Calculated properties

r²SCAN+D4 run on SbP (R3m) finished: B0 = 50 GPa
DFT-r2SCAN run on Hf5Si3N (P63/mcm) finished: B0 = 173 GPa
DFT-r2SCAN run on LaHfPd6 (P4/mmm) finished: B0 = 147 GPa
DFT-r2SCAN run on Zr6ON5 (C2/m) finished: B0 = 248 GPa
r²SCAN+rVV10 run on In4Se3S (Cm) finished: B0 = 28 GPa
r²SCAN+rVV10 run on SrCdBi2 (I4/mmm) finished: B0 = 38 GPa
r²SCAN+rVV10 run on RbCO2N5 (Cc) finished: B0 = 19 GPa
r²SCAN+D4 run on anti-CdI2-type Ti2O (P-3m1) finished: B0 = 200 GPa